{"compound": "CsBeBr3", "space_group": "#36", "system": "Te substituting for Br (Te_Br) (next to 2 Be), 1 in every 18 substituted", "method": "r²SCAN", "cell spin magnetic moment [Bohr magnetons]": 1, "maximum local spin moment [Bohr magnetons]": 0.457}
{"compound": "Li5CuO4", "space_group": "#12", "system": "Cd substituting for Cu (Cd_Cu), 1 in every 7 substituted", "method": "r²SCAN", "cell spin magnetic moment [Bohr magnetons]": 1, "maximum local spin moment [Bohr magnetons]": 0.191}
{"compound": "ordered Cs1.5Na1.5As", "space_group": "#166", "system": "neutral Na vacancy (V_Na), calculated in a cell of 32 atoms", "method": "HSE06", "cell spin magnetic moment [Bohr magnetons]": 1, "maximum local spin moment [Bohr magnetons]": 0.337}
{"compound": "beta-cristobalite SiO2", "space_group": "I-42d", "system": "Br substituting for O, 1 in 16", "method": "PBEsol", "cell spin magnetic moment [Bohr magnetons]": 1, "maximum local spin moment [Bohr magnetons]": 0.082}
{"compound": "Ca2MgSe3", "space_group": "#71", "system": "As substituting for Se (As_Se) (site 2 of 2), 1 in every 15 substituted", "method": "PBEsol", "remark": "doubtful: the moment doesn't fit the electron count, so bands are partly filled on this k-mesh", "cell spin magnetic moment [Bohr magnetons]": 0.852, "maximum local spin moment [Bohr magnetons]": 0.311}
{"compound": "ordered Mg0.5Hg0.5O", "space_group": "#166", "system": "Cu substituting for Mg (Cu_Mg), 1 in every 13 substituted", "method": "optPBE-vdW", "cell spin magnetic moment [Bohr magnetons]": 0.999, "maximum local spin moment [Bohr magnetons]": 0.610}
{"compound": "ferroelectric LiTaO3", "system": "Ga substituting for Ta (Ga_Ta), with 12.5% gallium", "method": "r²SCAN", "cell spin magnetic moment [Bohr magnetons]": 2, "maximum local spin moment [Bohr magnetons]": 0.561}
{"compound": "La2Te3MoO12", "space_group": "#62", "system": "Sb substituting for Te (Sb_Te) (6-fold site), 1 in every 12 substituted", "method": "HLE17", "cell spin magnetic moment [Bohr magnetons]": 1}
{"compound": "La2ZnPtO6", "space_group": "#12", "system": "Al substituting for Zn (Al_Zn), 1 in every 4 substituted", "method": "r2SCAN+D3(BJ)-ATM", "cell spin magnetic moment [Bohr magnetons]": 1, "maximum local spin moment [Bohr magnetons]": 0.289}
{"compound": "AgCu2MnSe4", "space_group": "#121", "system": "Pb substituting for Mn (Pb_Mn), 1 in every 4 substituted", "method": "HSE06", "cell spin magnetic moment [Bohr magnetons]": 5.071, "maximum local spin moment [Bohr magnetons]": 4.178}
{"compound": "LaMnSbO6", "space_group": "#149", "system": "neutral interstitial Sb (Sb_i), calculated in a cell of 27 atoms", "method": "r²SCAN", "cell spin magnetic moment [Bohr magnetons]": 14, "maximum local spin moment [Bohr magnetons]": 4.212}
{"compound": "rhombohedral BN", "system": "O substituting for N (O_N), 1 in every 32 substituted", "method": "HSE06", "remark": "doubtful", "cell spin magnetic moment [Bohr magnetons]": 0.250, "maximum local spin moment [Bohr magnetons]": 0.015}
{"compound": "Mo2VSnS8", "space_group": "#156", "system": "Bi substituting for Mo (Bi_Mo) (site 1 of 2), 1 in every 6 substituted", "method": "r2SCAN+rVV10", "remark": "doubtful", "cell spin magnetic moment [Bohr magnetons]": 3.499}
{"compound": "3C-AlN", "system": "Pd substituting for Al (Pd_Al), 1 in every 27 substituted", "method": "r²SCAN", "cell spin magnetic moment [Bohr magnetons]": 3, "maximum local spin moment [Bohr magnetons]": 1.099}
{"compound": "ordered In0.25Ga0.75P0.5Sb0.5", "space_group": "#160", "system": "neutral Sb vacancy (V_Sb) (next to 1 Ga and 3 In), calculated in a cell of 32 atoms", "method": "PBEsol", "remark": "doubtful: the moment doesn't fit the electron count, so bands are partly filled on this k-mesh", "cell spin magnetic moment [Bohr magnetons]": 0.652, "maximum local spin moment [Bohr magnetons]": 0.071}
{"compound": "Al7As6Sb", "space_group": "#160", "system": "neutral interstitial As (As_i), calculated in a cell of 42 atoms", "method": "AM05", "remark": "doubtful: the moment doesn't fit the electron count, so bands are partly filled on this k-mesh", "cell spin magnetic moment [Bohr magnetons]": 0.875, "maximum local spin moment [Bohr magnetons]": 0.438}
{"compound": "Rb2PuCl6", "space_group": "#164", "system": "Bi substituting for Pu (Bi_Pu), with 16.7% bismuth", "method": "HSE06", "cell spin magnetic moment [Bohr magnetons]": 19, "maximum local spin moment [Bohr magnetons]": 4.239}
{"compound": "W3VS7Se", "space_group": "#156", "system": "neutral W vacancy (Vac_W) (site 3 of 3), calculated in a cell of 36 atoms", "method": "HISS", "cell spin magnetic moment [Bohr magnetons]": 4.054, "maximum local spin moment [Bohr magnetons]": 1.189}
{"compound": "BaTa6O16", "space_group": "#38", "system": "P substituting for O (P_O) (site 10 of 10), with 6.25% phosphorus", "method": "OFR2", "cell spin magnetic moment [Bohr magnetons]": 1, "maximum local spin moment [Bohr magnetons]": 0.348}
{"compound": "Ba6Os2N6O", "space_group": "#148", "system": "neutral interstitial O (O_i), calculated in a cell of 30 atoms", "method": "HSE06", "cell spin magnetic moment [Bohr magnetons]": 4, "maximum local spin moment [Bohr magnetons]": 0.433}
{"compound": "ordered ZrSnS1.5Se2.5", "space_group": "#156", "system": "As substituting for Se (As_Se) (site 2 of 5), 1 in every 20 substituted", "method": "r2SCAN+rVV10", "remark": "doubtful: the moment doesn't fit the electron count, so bands are partly filled on this k-mesh", "cell spin magnetic moment [Bohr magnetons]": 0.556, "maximum local spin moment [Bohr magnetons]": 0.145}
{"compound": "Ni", "space_group": "#225", "system": "Sc substitutional (Sc_Ni), 1 in every 27 substituted", "method": "r²SCAN", "remark": "doubtful", "cell spin magnetic moment [Bohr magnetons]": 17.45}
{"compound": "tetradymite-type Sb2SeTe2", "system": "Mo substituting for Sb (Mo_Sb), 1 in every 14 substituted", "method": "LDA", "cell spin magnetic moment [Bohr magnetons]": 2.991, "maximum local spin moment [Bohr magnetons]": 2.113}
{"compound": "TiP2O6F2", "space_group": "#147", "system": "Si substituting for P (Si_P), 1 in every 6 substituted", "method": "v2-sregTM", "remark": "doubtful: the moment doesn't fit the electron count, so bands are partly filled on this k-mesh", "cell spin magnetic moment [Bohr magnetons]": 0.558, "maximum local spin moment [Bohr magnetons]": 0.034}
{"compound": "rhombohedral Sb2Te3", "space_group": "#166", "system": "Cr substituting for Sb (Cr_Sb), 1 in every 14 substituted", "method": "TASK", "cell spin magnetic moment [Bohr magnetons]": 2.999, "maximum local spin moment [Bohr magnetons]": 3.674}
{"compound": "MgCu2SiSe4", "space_group": "Pmn21", "system": "W substituting for Si, 12.5% W", "method": "r2SCAN+D3(BJ)", "cell spin magnetic moment [Bohr magnetons]": 2, "maximum local spin moment [Bohr magnetons]": 1.233}
{"compound": "Mo4GaSe8", "space_group": "#119", "system": "S substituting for Se (S_Se) (3-fold site), 1 in every 16 substituted", "method": "HSE12s", "cell spin magnetic moment [Bohr magnetons]": 2, "maximum local spin moment [Bohr magnetons]": 0.273}
{"compound": "AcFBrI", "system": "neutral Ac vacancy in a sheet, 36-atom cell", "method": "PBEsol", "cell spin magnetic moment [Bohr magnetons]": 1, "maximum local spin moment [Bohr magnetons]": 0.431}
{"compound": "CdHg2S3", "space_group": "#119", "system": "neutral Cd vacancy (V_Cd), calculated in a cell of 30 atoms", "method": "PBEsol", "remark": "doubtful", "cell spin magnetic moment [Bohr magnetons]": 0.442, "maximum local spin moment [Bohr magnetons]": 0.031}
{"compound": "Al4CN2O", "space_group": "#121", "system": "neutral antisite C on the N sublattice (C_N), calculated in a cell of 40 atoms", "method": "r2SCAN+D3(BJ)", "cell spin magnetic moment [Bohr magnetons]": 1, "maximum local spin moment [Bohr magnetons]": 0.331}
{"compound": "In5Ga2As3Sb4", "space_group": "#8", "system": "neutral antisite Sb on the In sublattice (Sb_In) (site 5 of 5), calculated in a cell of 42 atoms", "method": "PBEsol", "remark": "doubtful: the moment doesn't fit the electron count, so bands are partly filled on this k-mesh", "cell spin magnetic moment [Bohr magnetons]": 0.617, "maximum local spin moment [Bohr magnetons]": 0.098}
{"compound": "LiZrCoGe", "space_group": "#216", "system": "neutral antisite Co on the Li sublattice (Co_Li), calculated in a cell of 32 atoms", "method": "r2SCAN+rVV10", "cell spin magnetic moment [Bohr magnetons]": 2, "maximum local spin moment [Bohr magnetons]": 1.581}